Calculated properties

Within r2SCAN meta-GGA, orthorhombic WTa (Cmmm, orthorhombic) is found to have a mean density of states in a window of roughly ±0.2 eV centred on EF of 0.724 states/eV per atom and an average vF of 6.564 10⁵ m/s.
Within DFT (PBEsol), Ba2NiMoS6 (Fm-3m) is found to have a mean density of states in a window of roughly ±0.2 eV centred on EF of 0.642 states/eV per atom.